Calculated properties

According to PBE0-D3(BJ)//ωB97X-D3(BJ), the gas-phase ion-pair formation e⁻ + SbH(NEtMe)2 → SbH(NEtMe)⁻ + NEtMe⁺ (rearranged) + e⁻ (remark: not checked against measurements) has a thermochemical threshold at 0 K of 6.20 eV.
According to ωB97X-D3(BJ), Pt(CH₃)₂(cod)(g) + Al(CH₃)₂Cl(g) → Pt(CH₃)(cod)Cl(g) + Al(CH₃)₃(g) (cod: 1,5-cyclooctadiene) has a TS entropy at 298 K and 1 bar relative to the separated reactants, singlet path of -198.3 J/(mol K) and a zero-point contribution to the transition-state enthalpy relative to the separated reactants, singlet path of 3.7 kJ/mol.
At the HSE06 hybrid DFT level, Mg on Al's site next to a vacancy of Al in wurtzite AlN [P63mc] (net spin 2 μB at charge 0 and 3 μB at charge -1) (remark: the spin is unsure; may be a broken-symmetry spin state) shows a (0/-1) CTL above the VBM of 1.52 eV and a (0/-1) CTL below the CBM of 4.07 eV.
According to HSE06 hybrid DFT, a missing Ti atom (VTi) in anatase (TiO₂) (spin state with total moment 1 μB for defect charge -3 and 0 μB for defect charge -4) (remark: one charge is never the lowest (negative U)) has a total mass-weighted distortion ΔQ (-3/-4) of 2.32 amu^½ Å and a maximum atomic displacement between charge states -3 and -4 of 0.19 Å.
According to r²SCAN+rVV10, hexafluorobutadiene adsorbed on a free monolayer of WS2 (intact molecule, surface coverage 0.72 nm^-2) has a deformation energy of the substrate of 0.00 eV, an E(adsorbate in adsorbed geometry) − E(relaxed free adsorbate) of 0.06 eV, an adsorbate-surface interaction energy relative to the deformed fragments of -0.52 eV and a non-local dispersion part of the adsorption energy of -0.38 eV.
According to harmonic transition-state theory on optB88-vdW//rev-vdW-DF2, bond scission in HCOOH* to give HCO* and OH* on Rh(111) with a pre-existing CH₂CHCH₂ adlayer of density 3.0 nm⁻² (lateral cell area: 1.01 nm²) (remark: the same calculation in rev-vdW-DF2 missed its lab check on clean surfaces' barriers) has a base-10 logarithm of the forward reaction rate constant in s⁻¹ at 200 °C of 8.9, a base-10 logarithm of the forward reaction rate constant in s⁻¹ at 300 °C of 9.4 and a base-10 logarithm of the forward reaction rate constant in s⁻¹ at 400 °C of 9.8.
At the r²SCAN+rVV10 level, the band of the symmetric N-H stretch of NH2 bonded to Si (one mode per cell) at the reacting site after the step N-H* + Hf(NMe2)4 → N-Hf(NMe2)3* + HNMe2 on β-phase Si₃N₄ (0001) surface with areal densities of 6.0 NH₂/nm² and 6.0 NH/nm² (A_cell = 1.5 nm²) (remark: not checked against measurements; the product may have lower forms) shows an infrared band strength per cell for out-of-plane polarisation of 0.8 km/mol.
According to HSE06 ΔSCF on r²SCAN geometries, a complex of a S dopant on a C site and an O dopant on a C site (SC–OC) in 4H-SiC (4H polytype, charge +2, on the C site with 4 Si at 1.89 Å, atom: S with 4 Si at 2.17 to 2.46 Å and 1 O at 2.75 Å, part of the defect) (remark: such values missed their lab check, which had only other elements) has a S 2p BE shift referenced to the sulfur-on-carbon defect with charge +2 of -0.55 eV.
According to optB86b-vdW on r²SCAN geometries, vacancy-mediated Bi diffusion in tetragonal Al3 Ru2 [No. 139] (Bi substituting for Ru together with an Ru vacancy as the initial state, whose lowest-energy solute-vacancy complex places Bi on an Al site) (remark: the same calculation in r2SCAN missed its lab check; an upper bound) has a Q at fixed vacancy concentration of 2.71 eV.
At the LAK on r²SCAN geometries level, an O atom (bonded to 1 Ga and 3 Zn; 3.15 Å from the defect) at interstitial H (charge -1; as H on metal; nearest metals Zn at 1.8 Å, Zn at 1.8 Å, Zn at 2.6 Å, Zn at 2.8 Å and Zn at 2.8 Å) in amorphous gallium-zinc oxide (1:5 Ga:Zn) (remark: such values missed their lab check; a learned potential made the glass; usually not the lowest form at this charge) shows a nuclear quadrupole coupling constant C_Q of ¹⁷O of 1.90 MHz.
At the r²SCAN ΔSCF on r²SCAN+rVV10 geometries level, an N atom (in C9H24HfN3; bonded to 2 C and Hf) of the adsorbed product of the step O-H* + Hf(NEtMe)4 → O-Hf(NEtMe)3* + HNEtMe on chlorinated α-Al₂O₃(0001), with 5.1 terminal Cl and 5.1 bridging OH per nm² (θ = 0.73 nm⁻²) (remark: its lab check passed, but had no case like this; the product may have lower forms) shows a N 1s BE (vs. E_vac of the adsorbate-free surface, one-point calibration to experiment) of 404.82 eV.
According to TASK, the H interstitial near the interfaces of a ZrO₂/SiO₂/Si(001) gate stack (4.9 Å into a-ZrO₂ from interface 2 (first SiO₂-ZrO₂ interface), bonded to 1 O for q = +1, to 3 Zr for q = -1) (remark: one site in one model; shallow levels aren't counted) has a charge state stable for all Fermi levels in the Si band gap of -1 e.